TaCo₂Ni [R3̄m, no. 166] by PBEsol -> incompressibility 266 GPa
TaMo₂S₃Se₃ [Cm, no. 8], two-dimensional crystal, layer count 2 by rVV10 -> cleavage energy E_cl 0.51 J m-2
BiInTeS2 [Pm] by LDA -> theoretical electronic band gap 0.39 eV
KH₃Cu₂Se₂O₁₀ [C2/m, no. 12], neutral H vacancy (V_H) (2-fold site), calculated in a cell of 36 atoms by HSE06 -> theoretical HOMO-LUMO gap 0.000 eV, largest atomic spin magnetic moment 0.673 μB
Gd₃InO₆ [Cmc2₁, no. 36], substitutional Hg on the In site (Hg_In), 1 of 4 replaced by PBEsol -> substitution energy 3.59 eV
Ba₂MgAl₂As₄ [C2/m, no. 12] by MACE-MPA-0 (machine-learned potential) -> G_VRH 22.36 GPa, Young's modulus (Voigt–Reuss–Hill average) 57.72 GPa, polycrystalline Poisson's ratio ν (Hill average) 0.291, polycrystalline P-wave velocity 4.060 km/s, polycrystalline shear wave velocity 2.206 km/s, Debye temperature (elastic) 246.7 K
Hf₄AlP [I422, no. 97], substitutional Nb on the Hf site (Nb_Hf), 1 of 16 replaced by PET-MAD-S 1.6 (machine-learned potential) -> substitution energy 0.27 eV
RhInBi [F4̄3m, no. 216], substitutional Ir on the Rh site (Ir_Rh), 1 of 8 replaced by LDA -> D(E) averaged from about 0.4 eV below to about 0.4 eV above E_F 0.460 states/eV per atom
NbMo₁₁Al₄ [I4̄2m, no. 121], neutral Mo vacancy (V_Mo) (site 1 of 3), 32-atom supercell, elemental reference states by HSE06 (remark: doubtful: it includes the strain energy of another functional's geometry) -> energy of formation 4.24 eV
Y3PtGa3Sn2 [P-62m], (10-10) surface, 6.3 Å film by HSE06 (remark: doubtful: it includes the strain energy of another functional's geometry) -> surface formation energy 0.85 J m-2
Cd3Zn3STe5 [P1], Al substituting for Zn (site 1 of 3), 1 in 6 by HSE06 -> theoretical widest band gap in the vicinity of the Fermi level 1.417 eV, theoretical HOMO-LUMO gap 0.000 eV
GaSn₇Si₆Ge₁₀ [P1, no. 1], closely spaced dopants by AM05 (remark: doubtful: it includes the strain energy of another functional's geometry) -> pair interaction energy (negative = attractive) 0.190 eV
In2GaTeSe2 [P3m1] by PET-OMat-S+D3(BJ) (machine-learned potential) -> incompressibility 28 GPa
W₃MoSSe₇ [Cm, no. 8], neutral W vacancy (V_W) (next to 6 Se), 24-atom supercell, elemental reference states by SCAN (remark: doubtful: it includes the strain energy of another functional's geometry) -> energy of formation 4.50 eV
BaScAu [P4/nmm, no. 129], (100) facet, t_film = 14.5 Å by PBEsol -> E_vac − E_F 2.61 eV
Sb₄O₅Cl₂ [P2₁/c, no. 14], substitutional Br on the Cl site (Br_Cl), 1 of 8 replaced by PBEsol -> substitution energy 0.24 eV